Simulation summary

- tetragonal BiCa2NaO in P4/mmm: PET-OMAD-S+D3(BJ) (machine-learned potential) G_VRH 46.52 GPa, E_VRH 110.1 GPa, elastic stiffness constant C11 118.5 GPa, elastic stiffness constant C12 37.08 GPa, elastic stiffness constant C13 26.40 GPa, elastic stiffness constant C33 106.0 GPa
- HfZr2Co3Zn3In3 in Imm2: PET-OMat-S (machine-learned potential) G_VRH 39.28 GPa, E_VRH 106.3 GPa, highest phonon frequency at q = 0 for the cell used in the calculation 221.1 cm⁻¹, excess enthalpy over a mechanical mixture of F-43m ZrCoZnIn and F-43m HfCoZnIn -0.202 meV per atom, isotropic Poisson ratio (VRH) 0.353, polycrystalline longitudinal sound velocity 4.372 km s⁻¹
- triclinic In2S2SeTeZn in P1: MACE-MPA-0 (machine-learned potential) G_VRH 16.88 GPa, E_VRH 43.23 GPa, highest phonon frequency at q = 0 for the cell used in the calculation 290.8 cm⁻¹, excess enthalpy over a mechanical mixture of P1 ZnIn2S2Se2 and P1 ZnIn2S2Te2 2.128 meV per atom, isotropic Poisson ratio (VRH) 0.281, polycrystalline longitudinal sound velocity 3.436 km s⁻¹
- rhombohedral CGeV2 in R3m: SevenNet-0 (machine-learned potential) G_VRH 45.32 GPa, E_VRH 125.7 GPa, elastic stiffness constant C11 223.0 GPa, elastic stiffness constant C12 151.8 GPa, elastic stiffness constant C13 165.4 GPa, elastic stiffness constant C33 267.0 GPa
- monoclinic Be2PbSeSnTe3 in Pm: SevenNet-l3i5 (machine-learned potential) G_VRH 10.93 GPa, E_VRH 29.45 GPa, isotropic Poisson ratio (VRH) 0.347, polycrystalline longitudinal sound velocity 2.814 km s⁻¹, transverse elastic wave velocity in the polycrystal 1.363 km s⁻¹, Debye temperature from elastic wave velocities 149.4 K
- Li3AgI4 in I-42m: SevenNet-0 (machine-learned potential) G_VRH 4.34 GPa, E_VRH 11.80 GPa, elastic stiffness constant C11 18.51 GPa, elastic stiffness constant C12 13.85 GPa, elastic stiffness constant C13 11.81 GPa, elastic stiffness constant C33 15.93 GPa
- MgScInAl in Pmmm: PET-OMat-S (machine-learned potential) G_VRH 43.82 GPa, E_VRH 107.0 GPa, isotropic Poisson ratio (VRH) 0.221, polycrystalline longitudinal sound velocity 5.349 km s⁻¹, transverse elastic wave velocity in the polycrystal 3.202 km s⁻¹, Debye temperature from elastic wave velocities 385.4 K
- monoclinic AgW7 in C2/m: EAM (force field) G_VRH 133.3 GPa, E_VRH 340.8 GPa, isotropic Poisson ratio (VRH) 0.278, polycrystalline longitudinal sound velocity 4.940 km s⁻¹, transverse elastic wave velocity in the polycrystal 2.739 km s⁻¹, Debye temperature from elastic wave velocities 358.3 K